Calculated properties

PW91 run on ilmenite-type zinc metastannate (No. 148) (remark: doubtful: it includes the strain energy of another functional's geometry) finished: energy relative to the R32 structure = -5.67 meV/atom
DFT-PBE run on gamma-silver sulfide iodide finished: energy relative to the R32 structure = -10.71 meV/atom
MACE-MPA-0 (machine-learned potential) run on VAlO3 (No. 62) (remark: doubtful: it relaxed to a cell whose proportions differ from the given one's by over 8%) finished: energy relative to the R32 structure = 60.56 meV/atom
SCAN run on TiAlO3 (No. 148) (remark: doubtful: it includes the strain energy of another functional's geometry) finished: energy relative to the R32 structure = -27.93 meV/atom
DFT-PBEsol run on ilmenite-type cadmium metastannate finished: energy relative to the R32 structure = -41.57 meV/atom
DFT (LDA) run on KBe2BO3F2 (R32), started as C2 (remark: doubtful: it includes the strain energy of another functional's geometry) finished: energy relative to the R32 structure = -0.160 meV/atom